## ScAg₄ [I4/m, #87]
r2SCAN results
calculated energy gap: 0.00 eV

## Y₅SiS₄ [I4/m, #87]
r2SCAN results
electrical resistivity at 300 K: 20.0 μΩ·cm

## ZnGa₂GeN₄ [I4̄2m, #121]
r2SCAN results
ρ: 6.10 g cm⁻³
energy relative to competing phases: 6 meV per atom
cohesive energy Ec: 4.26 eV per atom

## ZrBi [Cmcm, #63], (0 1 0) slab
r²SCAN+D4 results
surface energy: 0.80 J m-2

## Mg3CuGa3 [C2/m], (20-1) surface
r2SCAN results
workfunction: 3.78 eV

## Li2B3O4F3 [P212121]
r²SCAN+rVV10 results
K0: 37 GPa

## LaCoTeO₆ [P3̄1c, #163]
r²SCAN+U results
K0: 155 GPa

## CrAl3 [Pm-3m]
r2SCAN results
K0: 107 GPa

## SnS (tin monosulfide) [Cmc2₁, #36], (0 1 0) slab
r²SCAN+rVV10 results
surface energy: 0.26 J m-2

## Sc₄Pd₂In₅ [Pbam, #55], (2 0 1) slab
r2SCAN results
surface energy: 1.11 J m-2

## Y₂Zr₃Si₄ [P2₁/c, #14], (1 1 3̄) slab
r2SCAN results
surface energy: 1.74 J m-2

## HgZnS₂ [R3m, #160]
strained cells' levels (r²SCAN, without spin-orbit coupling) results
conduction-band deformation potential: 5.1 eV

## Y₂ScS₃ [P3̄m1, #164]
r²SCAN+rVV10 results
mean atomic volume: 19.8 Å³/atom

## KNaLaNbO5 [P4/nmm]
HSE06 results
calculated energy gap: 5.07 eV

## AgZnInTe3 [Cm]
AMSET without the carriers' screening of phonons (r²SCAN's bands fitted to HSE06's, with spin-orbit coupling) results
S (AMSET, ne = 10¹⁹ cm⁻³, T = 900 K): -175 μV/K
inverse electron lifetime due to polar phonons in the impurity-free crystal at 900 K: 60.1 per ps
fraction of electron scattering due to polar phonons in the pure crystal at 900 K: 92 %

## YSc₂Te [Cmcm, #63]
r²SCAN+rVV10 results
remark: the magnetic order is undecided
maximum magnetic moment on an individual atom: 0.20 μ_B
saturation magnetic polarisation Js: 0.11 T
magnitude of the spin polarisation P at the Fermi energy: 6 %